## amorphous InGaZnO4 generated with a cooling rate of 270 K/ps, O atom (neighbours Ga at 1.89 Å (which has 5 O), Ga at 1.92 Å (4 O), Zn at 1.93 Å (4 O); 3.53 Å from the defect) at interstitial H (charge -1; as H on metal; nearest metals Ga at 1.7 Å, Zn at 1.8 Å, Zn at 2.6 Å, In at 3.0 Å and Ga at 3.1 Å)
LAK on r2SCAN geometries results
remark: such values missed their lab check; a learned potential made the glass; usually not the lowest form at this charge
¹⁷O QCC (C_Q): 5.05 MHz
asymmetry parameter η of the electric field gradient tensor: 0.35